MACE-MPA-0 (machine-learned potential) predicts that CScSnZr (P6_3mc, no. 186) (remark: without LO-TO splitting) has a top optical phonon of 443 cm⁻¹. r2SCAN meta-GGA gives ordered In1.5Ga0.5NAs (Cm, no. 8) (biaxial ε_∥ = +0.5%, (010) plane) (remark: without LO-TO splitting) a top optical phonon of 530 cm⁻¹. r2SCAN meta-GGA predicts that PdSi2V2 (Immm, no. 71) (remark: without LO-TO splitting) has a top optical phonon of 516 cm⁻¹. SevenNet-0 (machine-learned potential) predicts that ordered Sc3Ta0.5Nb0.5O (Fm-3m, no. 225) (remark: without LO-TO splitting) has a top optical phonon of 447 cm⁻¹. HSE06 hybrid DFT gives OsPt4 (I4/m, no. 87) (remark: without LO-TO splitting) a top optical phonon of 190 cm⁻¹. DFT (PBEsol) predicts that Ti3Si (Pm-3n) (remark: without LO-TO splitting) has a top optical phonon of 319 cm⁻¹. DFT (PBEsol) gives BeCdSe4Zn2 (P-42m, no. 111) (keeping the BeZn2CdS4 lattice) (remark: without LO-TO splitting) a top optical phonon of 587 cm⁻¹. PET-OMat-S (machine-learned potential) gives AgGeHgNaSSe3 (P1, no. 1) (biaxial ε_∥ = +1%, (010) plane) (remark: without LO-TO splitting) a top optical phonon of 337 cm⁻¹. DFT (PBEsol) gives AlN2VZr2 (Imm2, no. 44) (remark: without LO-TO splitting) a top optical phonon of 694 cm⁻¹. r2SCAN meta-GGA gives NbO4Sc (C2/m, no. 12) (biaxial ε_∥ = +0.8%, (001) plane) (remark: without LO-TO splitting) a top optical phonon of 862 cm⁻¹. PBEsol+U+D4 gives CaCu2Se4Si (I-42m, no. 121) (keeping the CaCu2SiS4 lattice) (remark: without LO-TO splitting) a top optical phonon of 493 cm⁻¹. r2SCAN meta-GGA predicts that ordered Zn0.5Cd0.5Se (Cm, no. 8) (P = 1 GPa) (remark: without LO-TO splitting) has a top optical phonon of 218 cm⁻¹. HSE06 hybrid DFT gives GaSiSrZn2 (I4mm, no. 107) (+2.4% [100] uniaxial strain) (remark: without LO-TO splitting) a top optical phonon of 313 cm⁻¹. r2SCAN meta-GGA predicts that CuGeZn (F-43m, no. 216) (keeping the AuZnGe lattice) (remark: without LO-TO splitting) has a top optical phonon of 135 cm⁻¹. HSE06 hybrid DFT gives CuGaNi2 (P4/mmm, no. 123) (remark: without LO-TO splitting) a top optical phonon of 270 cm⁻¹. PET-OMAD-S (machine-learned potential) predicts that AlMo6Pt (Pm-3, no. 200) (remark: without LO-TO splitting) has a top optical phonon of 344 cm⁻¹. optB88-vdW gives Au2CdF8 (C2/m, no. 12) (remark: without LO-TO splitting) a top optical phonon of 561 cm⁻¹. SOGGA gives CuGaIrPd (F-43m, no. 216) (biaxial ε_∥ = +1%, (001) plane) (remark: without LO-TO splitting) a top optical phonon of 222 cm⁻¹. vdW-DF3-opt1 gives NiAs-type TiSe (P63/mmc) (+2% biaxial strain in the (11-20) plane) (remark: without LO-TO splitting) a top optical phonon of 255 cm⁻¹. DFT (PBEsol) gives ordered AlP0.4As0.6 (C2, no. 5) (remark: without LO-TO splitting) a top optical phonon of 419 cm⁻¹. DFT (PBEsol) gives As2In3N (I-4m2, no. 119) (remark: without LO-TO splitting) a top optical phonon of 380 cm⁻¹. DFT (PBEsol) gives Ca6HfO8 (Fm-3m, no. 225) (remark: without LO-TO splitting) a top optical phonon of 606 cm⁻¹. DFT (PBEsol) gives K3Zn2F7 (I4/mmm) (+0.8% biaxial strain in the (100) plane) (remark: without LO-TO splitting) a top optical phonon of 421 cm⁻¹. SG4 predicts that SSnTe (I2_12_12_1, no. 24) (-3% [100] uniaxial strain) (remark: without LO-TO splitting) has a top optical phonon of 315 cm⁻¹. PET-OMAD-S (machine-learned potential) predicts that GaMoTi2 (Fm-3m, no. 225) (remark: without LO-TO splitting) has a top optical phonon of 255 cm⁻¹. DFT (PBEsol) gives Cd2PtAg (Pmmm) (remark: without LO-TO splitting) a top optical phonon of 163 cm⁻¹. LDA+U predicts that Mo2CrS2Se4 (P3m1) (remark: not the ground state; doubtful; without LO-TO splitting) has a top optical phonon of 472 cm⁻¹. r2SCAN+D3(BJ) predicts that Be2PdO4 (Cmmm) (remark: without LO-TO splitting) has a top optical phonon of 751 cm⁻¹. PET-OMAD-S+D3(BJ) (machine-learned potential) gives ClHHg (P1, no. 1) (remark: without LO-TO splitting) a top optical phonon of 4070 cm⁻¹. SOGGA predicts that AsO6SbSn (P312, no. 149) (remark: without LO-TO splitting) has a top optical phonon of 660 cm⁻¹. r2SCAN+rVV10 predicts that Bi4SeTe5 (R-3m) (remark: without LO-TO splitting) has a top optical phonon of 153 cm⁻¹. r2SCAN meta-GGA gives Sr2CaTe3 (P-3m1) (remark: without LO-TO splitting) a top optical phonon of 199 cm⁻¹.